First-principles data

| crystal | symmetry | case | theory | remark | result |
|---|---|---|---|---|---|
| diamond (C) | - | substitutional N (NC), charge 0, spin 1/2, about C3v symmetry, nucleus: C with 4 C at 1.53 to 1.55 Å, 2.35 Å from the atom with the most spin, mean of 3 alike | r²SCAN on HSE06 geometries | - | N↑ − N↓ in the atom's Voronoi cell 0.029 electrons |
| rutile SnO2 | P42/mnm | vacancy–H defect pair (V_Sn–H_i), charge -2, spin 1/2, about C1 symmetry, nucleus: Sn with 6 O at 1.95 to 2.09 Å, 4.74 Å from the atom with the most spin | DD-PBE0 on HSE06 geometries | - | N↑ − N↓ in the atom's Voronoi cell 0.000 electrons |
| Si-I | - | vacancy–H defect pair (V_Si–H_i), charge -1, spin 1, about C3v symmetry, nucleus: Si with 3 Si at 2.34 to 2.37 Å, with the most spin, mean of 3 alike | PBEsol on HSE06 geometries | the ground state is unsure | N↑ − N↓ in the atom's Voronoi cell 0.291 electrons |
| Si2N2O | Cmc21 | Fe on Si's site, charge -1, spin 5/2, about C1 symmetry, nucleus: Si with 1 O at 1.63 Å and 3 N at 1.67 to 1.74 Å, 2.98 Å from the atom with the most spin, mean of 2 alike | DD-PBE0 on HSE06 geometries | - | N↑ − N↓ in the atom's Voronoi cell 0.013 electrons |
| monoclinic HfO2 | - | F–H defect pair (F_i–H_i), charge +1, spin 1/2, about C1 symmetry, nucleus: Hf with 7 O at 2.04 to 2.24 Å, 4.25 Å from the atom with the most spin | PBEsol on HSE06 geometries | - | N↑ − N↓ in the atom's Voronoi cell 0.007 electrons |
| alpha-quartz SiO2 | P3221 | F on O's site next to P on Si's site, charge -1, spin 1/2, about C1 symmetry, nucleus: Si with 3 O at 1.67 to 1.71 Å, 1 F at 1.69 Å and 1 P at 2.47 Å, 2.47 Å from the atom with the most spin | r²SCAN on HSE06 geometries | this charge is never the stable one | N↑ − N↓ in the atom's Voronoi cell 0.252 electrons |
| 4H-SiC | - | C–F defect pair (C_i–F_i), 4H polytype, charge -2, spin 1/2, about Cs symmetry, nucleus: Si with 4 C at 1.80 to 1.93 Å and 1 F at 1.91 Å, 1.8 Å from the atom with the most spin, mean of 2 alike | r²SCAN on HSE06 geometries | - | N↑ − N↓ in the atom's Voronoi cell 0.031 electrons |
| beta-Si3N4 | - | O at the N position (ON), charge -2, spin 1/2, on the N site with 3 Si at a mean 1.74 Å, about C1 symmetry, nucleus: Si with 1 O at 1.68 Å and 3 N at 1.79 to 1.83 Å, 2.92 Å from the atom with the most spin | hybrid DFT (HSE06) | this charge is never the stable one | N↑ − N↓ in the atom's Voronoi cell 0.172 electrons; s-orbital spin population in the atom's PAW sphere 0.033 electrons; p-projected spin magnetization within the atom's PAW sphere 0.049 electrons; d-projected spin magnetization within the atom's PAW sphere 0.013 electrons |
| bixbyite In2O3 | - | Y at the In position (YIn), charge +1, spin 1/2, on the In site with 6 O at a mean 2.19 Å, about C2 symmetry, nucleus: Y with 6 O at 2.19 to 2.30 Å, part of the defect, 3.69 Å from the atom with the most spin | hybrid DFT (HSE06) | - | N↑ − N↓ in the atom's Voronoi cell 0.000 electrons |
| monoclinic ZrO2 | P21/c | Cu on Zr's site, charge +2, spin 3/2, about C1 symmetry, nucleus: Zr with 7 O at 2.04 to 2.36 Å, 2.36 Å from the atom with the most spin | PBEsol on HSE06 geometries | a lower, rearranged state exists; the ground state is unsure | N↑ − N↓ in the atom's Voronoi cell -0.014 electrons |
| α-Ge | - | Ge interstitial (Ge_i), at the measured lattice, charge +1, spin 1/2, about Cs symmetry, nucleus: Ge with 6 Ge at 2.47 to 2.88 Å, part of the defect, 2.49 Å from the atom with the most spin | r²SCAN on HSE06 geometries | this charge is never the stable one | N↑ − N↓ in the atom's Voronoi cell 0.056 electrons |
| alpha-Al2O3 | R-3c | P on Al's site, charge -3, spin 1/2, about C1 symmetry, nucleus: P with 2 O at 1.87 to 1.94 Å, part of the defect and with the most spin | r²SCAN on HSE06 geometries | this charge is never the stable one | N↑ − N↓ in the atom's Voronoi cell 0.571 electrons |